Simulation summary

At the hybrid DFT (HSE06) level, CdSb2S4 in C2/m shows a net spin moment of 0.0 μ_B/atom.

According to hybrid DFT (HSE06), Zn2Si2SbAs3 in C2 has a net spin moment of 0.0 μ_B/atom.

At the DFT (r2SCAN) level, MnRb2F5 in P4/mmm shows a net spin moment of 0.0 μ_B/atom.

At the DFT (r2SCAN) level, stannite-type SnCdCu2Te4 shows a net spin moment of 0.0 μ_B/atom.

According to r2SCAN+rVV10, GaAuMg in P-62m has a net spin moment of 0.0 μ_B/atom.

According to DFT (r2SCAN), PtPb2 in Fm-3m has a net spin moment of 0.0 μ_B/atom.

According to PBE0, beta-Y2Si2O7 in C2/m has a net spin moment of 0.0 μ_B/atom.

At the DFT (r2SCAN) level, ThB6 in Pm-3m shows a net spin moment of 0.0 μ_B/atom.